Crystal, Case, Method, Remark, "Lasting energy change (of the relaxed slab and whatever left it, at rest, over the untouched slab and the free projectile) [eV]"
"hydroxylated monoclinic HfO2(001), with 7.6 bridging OH per nm², after adding 7.6 HF per nm²", "one impact of a neutral 50 eV Ar atom, incident along the normal, aimed at a point 0.1 Å from the highest Hf atom, on a line that passes 0.70 Å from F at the top and 1.99 Å from H at the top, slab at 0 K", r²SCAN, "not checked against measurements; a longer run might end differently; an atom too slow to escape was removed all the same; one trajectory, not a mean", 4.63